DFT results

[HSE06 hybrid DFT] Na2B14P2O4N15H3 in P-1: computed band gap = 5.69 eV
[r2SCAN+rVV10] ordered In0.2Al0.8As in C2221: computed band gap = 1.77 eV
[TASK] LiBeP in P4/nmm: computed band gap = 2.04 eV
[HSE06 hybrid DFT] palladium monoselenide in P42/m: computed band gap = 0.33 eV; vs experiment: band gap 0.2 eV (thermal gap)
[HSE06 hybrid DFT] SrNb2N4 in P21/c: computed band gap = 3.39 eV
[r2SCANh] olivine-type lithium lutetium orthosilicate: computed band gap = 6.39 eV
[DFT (PBEsol)] lanthanum monoxide in Fm-3m: computed band gap = 0.00 eV; vs experiment: band gap 0 eV (NaCl type, metallic, no gap)
[DFT (PBEsol)] Ac2InGe2 in P4/mbm: computed band gap = 0.00 eV
[HSE06 hybrid DFT] K2Zn3Sn2Sb6 in I-4: computed band gap = 0.74 eV
[GW (G₀W₀@r2SCAN)] BaB3N3F2 in P-3, start: r²SCAN: computed band gap = 6.71 eV
[r2SCAN+rVV10] PdPtP4 in P21/c: computed band gap = 0.45 eV
[r2SCAN meta-GGA] KErO2 in R-3m (remark: 4f levels left out): computed band gap = 4.59 eV
[r2SCAN meta-GGA] Zn2GaGeI3 in Pmm2: computed band gap = 1.84 eV
[HSE06 hybrid DFT] Be3SiAs2Se2 in P-4m2: computed band gap = 1.93 eV
[r2SCANh] Si3Se in Cmcm: computed band gap = 0.58 eV
[r2SCANh] AlNb3O6 in P6322: computed band gap = 2.09 eV
[HSE06 hybrid DFT] BeSnSb2 in P-4m2: computed band gap = 0.00 eV
[DFT (PBEsol)] Ir2ZnSn2 in Pmmn: computed band gap = 0.00 eV
[HSE06 hybrid DFT] vanadium difluoride in Pa-3: computed band gap = 3.97 eV
[r2SCAN meta-GGA] Lu5Zr3Co16 in P3m1: computed band gap = 0.00 eV
[r2SCAN meta-GGA] Cs3Ag in Cmcm: computed band gap = 0.00 eV
[r2SCAN+rVV10] K2NaSbSe2S2 in Fmm2: computed band gap = 1.95 eV
[r2SCAN+U] NiAlO2 in P21/m: computed band gap = 0.88 eV
[HSE06 hybrid DFT] Ca6C3N2 in Ibca: computed band gap = 1.19 eV
[r2SCAN+U] Mg31NiO32 in R-3m: computed band gap = 3.97 eV
[HSE06 hybrid DFT] wurtzite boron monophosphide: computed band gap = 1.69 eV; vs experiment: BP (F-43m): band gap 2.0 eV (298 K)
[HSE06 hybrid DFT] CsGa3Se5 in P21/c: computed band gap = 3.02 eV
[G0W0 with spin-orbit coupling] Ag2HgGeTe2S2 in C2: computed band gap = 0.73 eV
[HSE06 hybrid DFT] SrSn2P2 in R-3m: computed band gap = 0.12 eV
[r2SCAN meta-GGA] MgGa6Al5Nb3O24 in Cm: computed band gap = 1.30 eV
[r2SCAN meta-GGA] ScZr3 in Pm-3m: computed band gap = 0.00 eV
[an optimally tuned hybrid with spin-orbit coupling] TiSnGe2Se6 in R3: computed band gap = 1.02 eV